Simulation summary

Zr₄NbGa₃ (No. 140) / r²SCAN / E_form: -0.58 eV/atom
perovskite KTaO₃ / r²SCAN / hole polaron level above the VBM: 1.26 eV / energy gain upon hole self-trapping: 0.332 eV